Calculated properties

[LAK + Landauer transport] substitutional Zn on Si sites at the (131) twin boundary in C54 TiSi2, 1.37 solute atoms per nm², axes named a < b < c (remark: the same calculation in r2SCAN missed its lab check on pure metals' clean boundaries; may not be converged): impurity-induced excess boundary resistance (resistance × area) = -0.13 fΩ m², specific resistance = 1.78 fΩ m², mean electron reflection probability = 52.7 %, ballistic Landauer conductance per unit area = 0.2968 ×10¹⁵ S/m²
[r2SCAN+rVV10] hydroxylated monoclinic ZrO2(001), with 7.5 bridging OH per nm², after adsorbing 5.6 HCl per nm², removal of one surface atom as H2O(g), 1.07 nm² cell (remark: not checked against measurements; a rebuilt layer, which a real surface needn't reach; an upper bound): removal energy of the most easily removed site found, with surface species providing any ligands = 1.20 eV
[r2SCAN+rVV10] hydroxylated monoclinic HfO2(-111) with 2.3×10¹⁴ cm⁻² terminal and 2.3×10¹⁴ cm⁻² bridging OH groups, reaction Cr(CO)6 → Cr(CO)5* + CO (neutral ligand's displacement), 1.31 nm² supercell (remark: a more strongly bound state lies off this path): zero-point energy correction to the activation energy from the adsorbed state = -0.07 eV, ΔZPE_ads before reaction = 0.03 eV
[rev-vdW-DF2] the reaction SiHF2* → SiHF* + F* on Ir(100) (remark: this method missed its lab check; only an estimate, as no saddle converged; further bonds break past the saddle): forward activation barrier from the adsorbed reactant = 0.66 eV